| compound | case | functional | remark | defect magnetic moment μ in the q = +1 state [μ_B] |
|---|---|---|---|---|
| m-hafnium oxide | magnesium substitutional on hafnium (MgHf) | HSE06 | the host may rearrange around Mg_Hf(+1) | 1 |